Computed values

r²SCAN predicts that Cu4Be3Zn in P4/mmm has a majority-minus-minority spin polarisation of the current of 0.00 %, a lowest Drude plasma frequency in any crystal direction of 8.57 eV, a largest principal value of the plasma frequency tensor of 9.00 eV, a ρλ of 7.3 10⁻¹⁶ Ω m², a resistivity times electron mean free path along the axis where the product is smallest of 7.0 10⁻¹⁶ Ω m² and a (ρλ)_max (worst axis) of 8.0 10⁻¹⁶ Ω m². r²SCAN gives the Sc-Ti-Ta compound Sc₃TiTa₂ in No. 99 a majority-minus-minority spin polarisation of the current of 0.00 %, a lowest Drude plasma frequency in any crystal direction of 1.06 eV, a largest principal value of the plasma frequency tensor of 3.63 eV, a ρλ of 14.7 10⁻¹⁶ Ω m², a resistivity times electron mean free path along the axis where the product is smallest of 10.3 10⁻¹⁶ Ω m² and a (ρλ)_max (worst axis) of 106.4 10⁻¹⁶ Ω m². r²SCAN predicts that Cu₁₅Si₄ (copper silicide) in No. 220 has a majority-minus-minority spin polarisation of the current of 0.00 %, a lowest Drude plasma frequency in any crystal direction of 4.16 eV, a largest principal value of the plasma frequency tensor of 4.16 eV, a ρλ of 19.0 10⁻¹⁶ Ω m², a resistivity times electron mean free path along the axis where the product is smallest of 19.0 10⁻¹⁶ Ω m² and a (ρλ)_max (worst axis) of 19.0 10⁻¹⁶ Ω m². r²SCAN predicts that Ge₅Se₆ in No. 12 has a majority-minus-minority spin polarisation of the current of 0.00 %, a lowest Drude plasma frequency in any crystal direction of 2.74 eV, a largest principal value of the plasma frequency tensor of 3.06 eV, a ρλ of 28.3 10⁻¹⁶ Ω m², a resistivity times electron mean free path along the axis where the product is smallest of 25.6 10⁻¹⁶ Ω m² and a (ρλ)_max (worst axis) of 31.5 10⁻¹⁶ Ω m². r²SCAN+rVV10 predicts that the Ba-Cu-Bi compound BaCu₂Bi₂ in No. 139 has a majority-minus-minority spin polarisation of the current of 0.00 %, a root mean square Fermi velocity of 5.40 10⁵ m/s, a lowest Drude plasma frequency in any crystal direction of 2.55 eV, a ρλ of 25.4 10⁻¹⁶ Ω m², a resistivity times electron mean free path along the axis where the product is smallest of 21.4 10⁻¹⁶ Ω m² and a (ρλ)_max (worst axis) of 40.1 10⁻¹⁶ Ω m². r²SCAN predicts that the Lu-Rh-Al compound Lu₂Rh₃Al₉ in No. 63 has a majority-minus-minority spin polarisation of the current of 0.00 %, a lowest Drude plasma frequency in any crystal direction of 2.45 eV, a largest principal value of the plasma frequency tensor of 3.87 eV, a ρλ of 22.0 10⁻¹⁶ Ω m², a resistivity times electron mean free path along the axis where the product is smallest of 17.2 10⁻¹⁶ Ω m² and a (ρλ)_max (worst axis) of 38.8 10⁻¹⁶ Ω m². r²SCAN gives the Lu-Co-Ga compound Lu₂Co₃Ga₉ in No. 63 a majority-minus-minority spin polarisation of the current of 0.00 %, a lowest Drude plasma frequency in any crystal direction of 2.30 eV, a largest principal value of the plasma frequency tensor of 3.40 eV, a ρλ of 23.1 10⁻¹⁶ Ω m², a resistivity times electron mean free path along the axis where the product is smallest of 18.7 10⁻¹⁶ Ω m² and a (ρλ)_max (worst axis) of 39.1 10⁻¹⁶ Ω m². r²SCAN predicts that KBa3Ti2Nb2O12 in P-4m2 has a majority-minus-minority spin polarisation of the current of 0.00 %, a lowest Drude plasma frequency in any crystal direction of 2.55 eV, a largest principal value of the plasma frequency tensor of 2.58 eV, a ρλ of 30.7 10⁻¹⁶ Ω m², a resistivity times electron mean free path along the axis where the product is smallest of 30.6 10⁻¹⁶ Ω m² and a (ρλ)_max (worst axis) of 30.7 10⁻¹⁶ Ω m². r²SCAN gives TiWC₂ (titanium tungsten carbide) in No. 194 a majority-minus-minority spin polarisation of the current of 0.00 %, a lowest Drude plasma frequency in any crystal direction of 1.58 eV, a largest principal value of the plasma frequency tensor of 2.03 eV, a ρλ of 58.4 10⁻¹⁶ Ω m², a resistivity times electron mean free path along the axis where the product is smallest of 51.8 10⁻¹⁶ Ω m² and a (ρλ)_max (worst axis) of 78.7 10⁻¹⁶ Ω m². r²SCAN+D4 gives Bi₃Sb₄ (bismuth antimonide) in No. 166 a majority-minus-minority spin polarisation of the current of 0.00 %, a root mean square Fermi velocity of 15.40 10⁵ m/s, an a-axis plasma frequency of 10.11 eV, an ωp (E ∥ b) of 10.11 eV, a plasma frequency ωp along c of 9.79 eV and a lowest Drude plasma frequency in any crystal direction of 9.79 eV. r²SCAN+rVV10 gives Li5Te4F in I-4 a majority-minus-minority spin polarisation of the current of 0.00 %, a root mean square Fermi velocity of 6.72 10⁵ m/s, a lowest Drude plasma frequency in any crystal direction of 1.00 eV, a ρλ of 21.1 10⁻¹⁶ Ω m², a resistivity times electron mean free path along the axis where the product is smallest of 8.2 10⁻¹⁶ Ω m² and a (ρλ)_max (worst axis) of 97.7 10⁻¹⁶ Ω m². r²SCAN predicts that Rh₂S (rhodium sulfide) in No. 225 has a majority-minus-minority spin polarisation of the current of 0.00 %, a lowest Drude plasma frequency in any crystal direction of 3.25 eV, a largest principal value of the plasma frequency tensor of 3.25 eV, a ρλ of 13.8 10⁻¹⁶ Ω m², a resistivity times electron mean free path along the axis where the product is smallest of 13.8 10⁻¹⁶ Ω m² and a (ρλ)_max (worst axis) of 13.8 10⁻¹⁶ Ω m².